First-principles data

According to WC, NbPt5Cu2 (I4/mmm) has a calculated band gap of 0.00 eV.

According to OFR2, Rb2PdPtO4 (Amm2, #38) has a calculated band gap of 0.00 eV.

At the MS1 level, Sc6Bi2SbTe3 (C2/m, #12) (under biaxial strain of -1.5% in the (001) plane) shows a calculated band gap of 0.00 eV.

According to DFT-HSE06, LuZr4In (Cmmm) has a calculated band gap of 0.00 eV.